formula & space group & functional & result \\
\hline
Ge4 Hf1 Sn2 V6 & P6/mmm, No. 191 & r²SCAN & formation energy -0.38 eV/atom \\
primitive tetragonal YRh$_{4}$B$_{4}$ & - & r²SCAN & net magnetic moment 0.00 μB/atom \\